r²SCAN+rVV10 predicts that an As2SO6(001) slab [P21212, No. 18] has an ionization potential of 7.42 eV.
r²SCAN+rVV10 predicts that the (100) surface of LiHgVO4 [Cmcm] has an ionization potential of 7.26 eV.
r²SCAN+rVV10 predicts that a Cd4RbAs3(10-14) slab [R-3m, No. 166] has an ionization potential of 3.81 eV.
r²SCAN+rVV10 predicts that a HfTe4Cl6(110) slab [P-1, No. 2] has an ionization potential of 7.06 eV.